{"compound": "Mg2InGa4", "space_group": "#139", "method": "r2SCAN meta-GGA", "density [g/cm³]": 5.29, "energy above competing phases [meV/atom]": 18, "cohesive energy [eV/atom]": 2.57, "states at Fermi level [per eV per atom]": 0.24}
{"compound": "Cr4CN3", "space_group": "P-6m2", "method": "r2SCAN meta-GGA", "density [g/cm³]": 6.75, "energy above competing phases [meV/atom]": 256, "cohesive energy [eV/atom]": 4.88, "states at Fermi level [per eV per atom]": 0.39}
{"compound": "Ca3LaSi8", "space_group": "#164", "method": "r2SCAN meta-GGA", "density [g/cm³]": 3.14, "energy above competing phases [meV/atom]": 43, "cohesive energy [eV/atom]": 4.42, "states at Fermi level [per eV per atom]": 0.26}
{"compound": "HfNiSi", "space_group": "Pnma", "method": "r2SCAN meta-GGA", "density [g/cm³]": 10.18, "energy above competing phases [meV/atom]": -44, "cohesive energy [eV/atom]": 6.14, "states at Fermi level [per eV per atom]": 0.12}
{"compound": "CaGeSi4", "space_group": "#164", "method": "r2SCAN meta-GGA", "density [g/cm³]": 2.93, "energy above competing phases [meV/atom]": 40, "cohesive energy [eV/atom]": 4.32, "states at Fermi level [per eV per atom]": 0.06}
{"compound": "Li2MnSi2O6", "space_group": "#43", "method": "r²SCAN+U", "density [g/cm³]": 2.90, "energy above competing phases [meV/atom]": 14}
{"compound": "RbNaMo2O4", "space_group": "#194", "method": "r²SCAN+U", "density [g/cm³]": 5.71, "energy above competing phases [meV/atom]": 48}
{"compound": "NaBa3Nd3Si6O20", "space_group": "#40", "method": "r2SCAN meta-GGA", "density [g/cm³]": 4.46, "energy above competing phases [meV/atom]": 1}
{"compound": "DyAs", "space_group": "#225", "method": "r²SCAN+rVV10", "density [g/cm³]": 8.16, "energy above competing phases [meV/atom]": -297, "states at Fermi level [per eV per atom]": 0.09}
{"compound": "Ag2MnTeO6", "space_group": "#163", "method": "r2SCAN meta-GGA", "density [g/cm³]": 6.47, "energy above competing phases [meV/atom]": -34, "cohesive energy [eV/atom]": 3.94}
{"compound": "Sn3As4", "space_group": "#215", "method": "r2SCAN meta-GGA", "density [g/cm³]": 5.54, "energy above competing phases [meV/atom]": 2, "cohesive energy [eV/atom]": 3.10}
{"compound": "hexagonal NH4F", "method": "optB86b-vdW", "density [g/cm³]": 1.00, "energy above competing phases [meV/atom]": -26, "measured": "density = 1.009 g/cm³ (solid, 298 K)"}
{"compound": "Pb7Mn2Si6O21", "space_group": "R32", "method": "r2SCAN meta-GGA", "density [g/cm³]": 6.59, "energy above competing phases [meV/atom]": 18, "cohesive energy [eV/atom]": 5.42}
{"compound": "ordered Mg0.125Cd0.875Te2", "space_group": "#81", "method": "r²SCAN+rVV10", "density [g/cm³]": 5.94, "energy above competing phases [meV/atom]": 77, "cohesive energy [eV/atom]": 2.43}
{"compound": "Mn2FeAg3", "space_group": "#129", "method": "r2SCAN meta-GGA", "density [g/cm³]": 8.76, "energy above competing phases [meV/atom]": 74, "cohesive energy [eV/atom]": 3.23, "states at Fermi level [per eV per atom]": 0.49}
{"compound": "K3LiMg2Ge2O8", "space_group": "Pca21", "method": "r²SCAN+rVV10", "density [g/cm³]": 3.20, "energy above competing phases [meV/atom]": 25, "cohesive energy [eV/atom]": 4.69}